Compound, System, Functional, Quadrupole coupling eQVzz/h of ⁶⁹Ga [MHz], Net spin on the atom (in its Voronoi cell) [electrons]
hexagonal GaN, "scandium-for-gallium substitution complexed with an iron-for-gallium substitution, charge +1, spin 2, about C1 symmetry, nucleus: Ga with 4 N at 1.92 to 1.98 Å, 3.23 Å from the atom with the most spin", r2SCAN on HSE06 geometries, 17.2, 0.015